DFT results

When neutral Mg on the Rh site in MgRh2Ga4 [P42/mnm] (cell size N_atoms = 28) is calculated with DFT (LDA), the density of states within about 0.4 eV of the Fermi level is 0.364 states/eV per atom. When ordered Ta0.5Nb0.5Ni2Cu [Pmm2] is calculated with DFT-PBEsol, the density of states within about 0.4 eV of the Fermi level is 0.603 states/eV per atom and the energy of mixing from NbNi2Cu and TaNi2Cu in the Pmmn structure is 0.093 meV/atom. When the neutral Mo vacancy in Zr2MoSi2 [P4/mbm] (cell size N_atoms = 30) is calculated with hybrid DFT (HSE06), the density of states within about 0.4 eV of the Fermi level is 0.316 states/eV per atom. When vanadium at the Ti position (site 2 of 4) in Ti8Ta2C5 [P-1] (substituted fraction x = 1/16) is calculated with SOGGA, the density of states within about 0.4 eV of the Fermi level is 0.645 states/eV per atom. We ran hybrid DFT (HSE06) on Ta7MoSi4 [Immm] (pair in the close arrangement) and found that its density of states within about 0.4 eV of the Fermi level is 0.458 states/eV per atom. We ran hybrid DFT (HSE06) on O substituting for N in Ti4N [Cmmm] (1 in 6) and found that its density of states within about 0.4 eV of the Fermi level is 0.389 states/eV per atom. We ran hybrid DFT (HSE06) on LaSc3Al8 [P3m1] and found that its density of states within about 0.4 eV of the Fermi level is 0.457 states/eV per atom. We ran AM05 on neutral Sb on the Pd site (site 1 of 4) in Cr2Pd9Sb [P4/mmm] (cell size N_atoms = 24) and found that its density of states within about 0.4 eV of the Fermi level is 1.004 states/eV per atom, its spin polarisation near the Fermi level is 43.32 % and its largest spin moment on one atom is 3.009 μB. We ran r2SCAN+SOC on S at the P position in skutterudite YRu4P12 (substituted fraction x = 1/24) and found that its density of states within about 0.4 eV of the Fermi level is 0.148 states/eV per atom. We ran hybrid DFT (HSE06) on Zn substituting for Co in CoPt3 [Pm-3m] (1 in 8) and found that its density of states within about 0.4 eV of the Fermi level is 0.556 states/eV per atom, its spin polarisation near the Fermi level is -1.38 % and its largest spin moment on one atom is 2.509 μB. We ran optB88-vdW on the neutral Nb vacancy in NbW3S6Se2 [P3m1] (cell size N_atoms = 48) and found that its density of states within about 0.4 eV of the Fermi level is 0.144 states/eV per atom. We ran DFT (LDA) on neutral Te on the Pt site (site 4 of 4) in ordered PtSe1.5Te0.5 [P3m1] (cell size N_atoms = 36) (remark: doubtful: the average over energy may be far from the value at the Fermi level itself, and can even change the other way) and found that its density of states within about 0.4 eV of the Fermi level is 0.346 states/eV per atom. We ran r2SCAN+D3(BJ)-ATM on the neutral Zr vacancy (next to 3 C and 3 N) in ordered Hf1.5Zr1.5C2N [P-3m1] (cell size N_atoms = 36) and found that its density of states within about 0.4 eV of the Fermi level is 0.138 states/eV per atom. When Al at the Zn position (6-fold site) in Cu2ZnO4 [R3m] (substituted fraction x = 1/4) is calculated with hybrid DFT (HSE06), the density of states within about 0.4 eV of the Fermi level is 0.287 states/eV per atom. When Pb at the In position (site 2 of 2) in Ni6In2SnSb [P2] (substituted fraction x = 1/6) is calculated with optB88-vdW, the density of states within about 0.4 eV of the Fermi level is 0.591 states/eV per atom. We ran optPBE-vdW on Ge substituting for Sn in MnPd2Sn [Fm-3m] (1 in 8) and found that its density of states within about 0.4 eV of the Fermi level is 0.503 states/eV per atom, its spin polarisation near the Fermi level is -22.49 %, its net spin moment of the cell is 32.73 μB and its largest spin moment on one atom is 3.884 μB. We ran DFT-PBEsol on Nb5Ru [Cmmm] and found that its density of states within about 0.4 eV of the Fermi level is 0.814 states/eV per atom. We ran DFT-PBEsol on Hf substituting for Ta (3-fold site) in Ta3AlC2 [P63/mmc] (16.7% Hf) and found that its density of states within about 0.4 eV of the Fermi level is 0.291 states/eV per atom. We ran DFT-PBEsol on a neutral Pd vacancy in LaPdAgSn2 [P4/nmm] (30-atom cell) and found that its density of states within about 0.4 eV of the Fermi level is 0.456 states/eV per atom. When Ni at the Cu position (next to 6 Co and 6 Cu) in Co3Cu4 [R-3m] (25% Ni-doped) is calculated with DFT (LDA), the density of states within about 0.4 eV of the Fermi level is 1.048 states/eV per atom, the spin polarisation near the Fermi level is -58.59 %, the net spin moment of the cell is 5.136 μB and the largest spin moment on one atom is 1.546 μB. We ran r2SCAN+rVV10 on LiScZrCoCu2Al3 [Pm] and found that its density of states within about 0.4 eV of the Fermi level is 0.657 states/eV per atom. We ran AM05 on ordered CaTa1.5Nb0.5Ru3 [I4mm] and found that its density of states within about 0.4 eV of the Fermi level is 0.591 states/eV per atom. When the neutral Sn vacancy (next to 3 Sc, 6 Sn and 3 Zr) in Sc3ZrSn2N2 [P3m1] (cell size N_atoms = 32) is calculated with DFT (r2SCAN), the density of states within about 0.4 eV of the Fermi level is 0.435 states/eV per atom. We ran hybrid DFT (HSE06) on CaAl3Ge [P1] and found that its density of states within about 0.4 eV of the Fermi level is 0.350 states/eV per atom. When Cl substituting for S (site 3 of 3) in Ti2Pt2S3Se5 [Pm] (8.33% Cl) is calculated with HSE06+D3(BJ), the density of states within about 0.4 eV of the Fermi level is 0.278 states/eV per atom. We ran DFT (r2SCAN) on Y at the vanadium position in Cu3Au-type VPt3 (substituted fraction x = 1/8) and found that its density of states within about 0.4 eV of the Fermi level is 0.828 states/eV per atom, its spin polarisation near the Fermi level is 56.59 % and its largest spin moment on one atom is 1.810 μB. We ran DFT-PBEsol on Si substituting for Al (12-fold site) in Pd5Al6 [C2/m] (1 in 30) and found that its density of states within about 0.4 eV of the Fermi level is 0.316 states/eV per atom. When Bi at the Sb position in YbCuSb [Cmc21] (substituted fraction x = 1/8) is calculated with DFT (r2SCAN), the density of states within about 0.4 eV of the Fermi level is 0.059 states/eV per atom. We ran DFT-PBEsol on In at the Fe position in FeRh2S4 [I41/amd] (substituted fraction x = 1/4) (remark: doubtful) and found that its density of states within about 0.4 eV of the Fermi level is 0.504 states/eV per atom, its spin polarisation near the Fermi level is -19.36 %, its net spin moment of the cell is 3.474 μB and its largest spin moment on one atom is 2.267 μB. We ran r2SCAN+rVV10 on Sb substituting for S (site 6 of 8) in Mo2VReS8 [Cm] (1 in 16) and found that its density of states within about 0.4 eV of the Fermi level is 0.262 states/eV per atom. We ran DFT-PBEsol on Cu at the vanadium position in A15 V3Ge (substituted fraction x = 1/24) and found that its density of states within about 0.4 eV of the Fermi level is 1.058 states/eV per atom. We ran vdW-DF-cx on Sb at the Bi position in Cu2BiO4 [C2/c] (substituted fraction x = 1/4) and found that its density of states within about 0.4 eV of the Fermi level is 0.489 states/eV per atom, its spin polarisation near the Fermi level is 0.20 %, its net spin moment of the cell is 0.124 μB and its largest spin moment on one atom is 0.029 μB.